First-principles data

Compound & Space group & System & Method & Remark & Result \\
\hline
H₂ adsorbate on molybdenum (110) with ethylbenzene preadsorbed at an areal density of 2.3 nm⁻² & - & 1.75 nm² cell, PhEt: ethylbenzene & r2SCAN+rVV10//rev-vdW-DF2 & the same calculation in rev-vdW-DF2 missed its lab check on clean surfaces; it may split as it lands; the clean surface's cell may differ in width & change in adsorption energy from the clean surface (positive if weaker) -0.03 eV \\
amorphous InGaZnO4 & - & In atom (bonded to 5 O at 2.04 to 2.41 Å), defect-free, quenched sample 2 & r2SCAN & such values missed their lab check, which had only other elements; a learned potential made the glass; the sign means little, as η is near 1 & quadrupole coupling C_Q of ¹¹⁵In -202 MHz; field-gradient asymmetry η 0.97 \\
α-Si₃N₄ & - & Ba_Si, at the 6c position, 4 × N at ⟨d⟩ = 1.74 Å & DD-RSH-CAM & a charge may not be stable & emission width at 300 K (electron capture at charge -1) 0.72 eV \\
monoclinic ZrO₂ & - & Hᵢ, charge 0, spin 1/2, about C1 symmetry, nucleus: Zr with 7 O at 2.05 to 2.29 Å, 3.32 Å from the atom with the most spin & DD-PBE0 on HSE06 geometries & not checked against measurements; this charge is never the stable one & quadrupole coupling eQVzz/h of ⁹¹Zr -21.4 MHz \\
AlNi & #221 & V_Ni–S complex, S coordinated by 8 Al and 6 Ni, vacancy formation energy included, S referenced to S₂ gas and removed Ni to elemental Ni & r2SCAN & not checked against measurements & solution energy (without zero-point energy) 2.06 eV; solution energy (with zero-point energy) 2.06 eV \\
bixbyite In₂O₃ & #206 & Pd_In, indium site of S₆ point symmetry, charge q = +1, scattering from mobile carriers omitted & r2SCAN + T-matrix and Boltzmann transport & this method missed its lab check on dopants that give free carriers; the defect's scattering is probably a little low & lattice thermal conductivity at 300 K (1e17 defects/cm³) 13.4 W/(m K); lattice thermal conductivity at 300 K (1e18 defects/cm³) 13.4 W/(m K); lattice thermal conductivity at 300 K (1e19 defects/cm³) 13.4 W/(m K); lattice thermal conductivity at 300 K (1e20 defects/cm³) 12.8 W/(m K); lattice thermal conductivity at 300 K (1e21 defects/cm³) 9.76 W/(m K) \\
amorphous TiO₂ with 4.1 OH/nm² & - & reaction O-H* + Ru(EtCp)(NC4H4) → O-Ru(EtCp)* + pyrrole (Ru(EtCp)(NC4H4) = (ethylcyclopentadienyl)(pyrrolyl)ruthenium), lateral cell area 1.46 nm², under 10 Pa of gas & transition-state theory on optB88-vdW//r2SCAN+rVV10 & r2SCAN+rVV10 missed its lab check on sticking probabilities; one patch of a glass that a learned potential made; with estimated vibrations & log10 of the net rate per site in s⁻¹, ignoring competing reactions (150 °C) 2.3; log10 of the net rate per site in s⁻¹, ignoring competing reactions (250 °C) 4.0; log10 of the net rate per site in s⁻¹, ignoring competing reactions (350 °C) 4.1; log10 of the net rate per site in s⁻¹, ignoring competing reactions (450 °C) 3.9 \\
hydroxylated m-HfO₂(1̄11) slab with 2.3 singly coordinated and 2.3 bridge-bonded OH groups per nm² of surface & - & surface O atom (bonded to H and 2 Hf, and to Mo of the adsorbate; donating an H bond to O; 0.5 Å below the adsorbate-free surface's top heavy atom) beside the adsorbed product of the step Mo(CO)6 → Mo(CO)5* + CO, adsorbate coverage of 0.76 per nm² & r2SCAN on r2SCAN+rVV10 geometries & the product may have lower forms & Bader charge of O (ground state) -1.38 e; Bader charge of O (with the core hole, counting its charge) -0.86 e \\
dissociative attachment of a free electron to TaOF₃ (gas phase, products TaOF₂⁻ and F) & - & - & PBE0-D3(BJ)//ωB97X-D3(BJ) & not checked against measurements & thermochemical threshold energy at 0 K 4.72 eV \\
dissociative (e,2e) reaction of gas-phase SiF yielding Si⁺ and atomic F & - & - & r2SCAN-D4//ωB97X-D3(BJ) & not checked against measurements & thermochemical threshold energy at 0 K 14.33 eV \\
Cu₄Hf₃Ge₂ & #189 & r2SCAN-optimized geometry & LAK + Boltzmann transport with a constant mean free path & the same calculation in r2SCAN missed its lab check & ordinary weak-field Hall coefficient at 295 K (negative if electron-like) (field along a) -5.72 ×10⁻¹⁰ m³/C; ordinary weak-field Hall coefficient at 295 K (negative if electron-like) (field along c) 5.53 ×10⁻¹⁰ m³/C; ordinary weak-field Hall coefficient at 295 K (negative if electron-like) (averaged over directions) -1.97 ×10⁻¹⁰ m³/C \\
F-for-O substitution in the amorphous Al₂O₃ layer of an Ru(0001)-electrode stack & - & distance to the outermost electrode plane 8.2 Å, interface 1, in am-Al₂O₃, coordination 3 Al, sheet density 10.5×10¹³ cm⁻² & HSE06 & one site in one model; includes another atom's leaving its site; run without spin & number of Bader electrons that the electrode gains from the defect 0.61; length of the F atom's shortest bond, to Al 1.83 Å; Bader charge of the F atom -0.93 e \\
pristine Ru(0001) & - & band of the in-plane vibration of H bonded to three Ru (the higher in wavenumber of 2 such; one mode per cell) at the reacting site before the step Me* + H* → CH4 (earlier: CH4 dissociates at a bond to H), slab model with a cell area of 1.0 nm² & PBEsol & not checked against measurements & infrared intensity (per cell, field normal to the surface) 0.0 km/mol \\
normal-density SiO₂ continuous random network generated by bond switching & - & reaction Si-O + HF → Si-F + H-O of one molecule with one Si-O bond, at a typical Si–O–Si linkage of 130°, breaking bond 1.63 Å, target Si bonded to 4 O, leaving O to 2 Si & r2SCAN+rVV10 & the glass is a bond-switching model & zero-point correction to the energy of the molecule beside the bond before it reacts (relative to the free gas and the empty glass) 0.07 eV; zero-point correction to the transition-state energy (relative to the free gas and the empty glass) 0.00 eV; zero-point correction to the reaction energy (from the free gas and the empty glass) 0.11 eV \\
amorphous Al₂O₃ with 7.2 OH groups/nm² & - & Si atom (in C3H9Si; bonded to 3 C, and to O of the surface) of the adsorbed product of the step O-H* + SiMe3(NMe2) → O-SiMe3* + HNMe2, adsorbate coverage of 0.90 per nm² & HSE06 ΔSCF on r2SCAN+rVV10 geometries & not checked against measurements; one small patch, and a learned potential made the glass; the surface is metastable, as it has a lower form; the product may have lower forms & core-level Si 2p3/2 binding-energy shift (relative to Si bonded to N and 3 C in gaseous SiMe3(NMe2)) -0.64 eV \\
bare W(110) surface & - & surface W atom (bonded to H and 10 W, and to C of the adsorbate; level with the adsorbate-free surface's top heavy atom; one of 3 alike) beside reacted Pt(MeCp)Me3 (split into C8H13Pt (on W) and CH3 (on W)), adsorbate coverage of 0.88 per nm² & PBEsol ΔSCF on r2SCAN+rVV10 geometries & its lab check passed, but had no case like this; other products may be lower & core-level W 4f7/2 binding energy (from the Fermi level, calibrated to one measured line) 31.21 eV; core-level W 4f7/2 binding-energy shift (relative to the substrate's own line) -0.18 eV \\
the gas-phase dissociative ionization e⁻ + SiCpF2 → SiF2⁺ + Cp + 2 e⁻ & - & - & B2GP-PLYP-D3(BJ)//ωB97X-D3(BJ) & not checked against measurements & thermochemical threshold energy at 0 K 11.73 eV \\
amorphous 2:2:1 indium-gallium-zinc oxide & - & Zn atom (bonded to 4 O; 3.56 Å from the defect) at interstitial H (charge +1; as a hydroxyl; nearest metals Ga at 2.4 Å, In at 2.6 Å, In at 2.7 Å, In at 3.0 Å and Ga at 3.3 Å) & r2SCAN & not checked against measurements; a learned potential made the glass; includes a lasting rearrangement of the glass; without the cell's charged background, about 0.2 eV higher per unit of positive charge; with the core hole its sign may differ & initial-state Zn 1s binding-energy shift (relative to its element's mean in the defect-free film) -0.17 eV; initial-state Zn 1s binding-energy shift (relative to the same atom without the defect) -0.04 eV \\
otherwise H-terminated Ge(110) & - & reaction SiH2Cl2(g) → SiH2Cl* + Cl* (dissociative adsorption) at two bonded surface atoms (bare Ge and bare Ge), 1.36 nm² simulation cell & transition-state theory on HSE06-D3(BJ)//r2SCAN+rVV10 & r2SCAN+rVV10 missed its lab check on barriers & log10 of the rate of crossing the barrier in s⁻¹ (from the gas at 1 Torr, per free site, 300 °C) 0.9; log10 of the rate of crossing the barrier in s⁻¹ (from the gas at 1 Torr, per free site, 400 °C) 1.0; log10 of the rate of crossing the barrier in s⁻¹ (from the gas at 1 Torr, per free site, 500 °C) 1.0; log10 of the rate constant of crossing the barrier in s⁻¹ (from the adsorbed state, 300 °C) 7.8; log10 of the rate constant of crossing the barrier in s⁻¹ (from the adsorbed state, 400 °C) 8.4; log10 of the rate constant of crossing the barrier in s⁻¹ (from the adsorbed state, 500 °C) 8.8 \\
Ru(0001), with a quarter layer of O in hcp hollows (2×2) versus amorphous Si3N4 with 4.3 NH2 and 4.3 NH per nm² & - & initial uptake of MoF6 with no inhibitor, precursor at 10 Pa & transition-state theory on r2SCAN+rVV10 (no better than guessing on published processes) & this method missed its lab check on sticking probabilities; first steps on ideal surfaces, not a film's selectivity; one patch of a glass that a learned potential made; the limits are for a further step that takes 1 s or no time; the slab has a lower form; this approach missed its lab check on selectivity & lower limit of log10 of the uptake rate on O-covered Ru over that on Si3N4 (400 °C) -1.2; lower limit of log10 of the uptake rate on O-covered Ru over that on Si3N4 (550 °C) -2.9; upper limit of log10 of the uptake rate on O-covered Ru over that on Si3N4 (400 °C) 1.0; upper limit of log10 of the uptake rate on O-covered Ru over that on Si3N4 (550 °C) 1.7 \\
3C-SiC & F-43m & Br on C's site, charge +3, no free-carrier scattering & PBEsol (partly with r2SCAN force constants) + T-matrix and Boltzmann transport & the same calculation in r2SCAN missed its lab check on dopants that give free carriers; the defect's scattering is probably a little low; may not be converged in the phonon mesh; from a small supercell, whose images affect the defect strongly & threshold defect concentration (lowering the lattice thermal conductivity at 300 K by 10%) 1.8e+18 cm⁻³; threshold defect concentration (lowering the lattice thermal conductivity at 300 K by 50%) 4.5e+19 cm⁻³ \\
AlH(CH₃)Br on Al-terminated Al₃Ta(110) & - & - & RPBE//rev-vdW-DF2 & the same calculation in rev-vdW-DF2 missed its lab check on binding energies & harmonic free energy of adsorption at 10 Pa (200 °C) 0.00 eV; harmonic free energy of adsorption at 10 Pa (300 °C) 0.27 eV; harmonic free energy of adsorption at 10 Pa (400 °C) 0.55 eV \\
atomic H adsorbed on Si(111), with one CH3 on each top Si atom & - & 0.87 adsorbates per nm² & rev-vdW-DF2//r2SCAN+rVV10 & not checked against measurements; the gap nearly closes, so it's sensitive to the cell and method; at best metastable, as a reacted form is lower in r2SCAN+rVV10; a bond of the surface opens & adsorption energy (negative if bound) -0.58 eV; adsorption energy (against half a free H2 molecule) 1.84 eV \\
monoclinic P21/c HfO₂ doped with 25% Sn on the cation sites & - & no applied stress, one SQS realization with cell contents Hf₂₄Sn₈O₆₄ & r2SCAN & not checked against measurements & shortest edge of the pseudocubic cell 5.100 Å; middle edge of the pseudocubic cell 5.130 Å; longest edge of the pseudocubic cell 5.385 Å \\